DFT results

crystal  symmetry  theory  specific surface energy [J/m²]
Li2UCl6(10-10)  #162  r2SCAN  0.15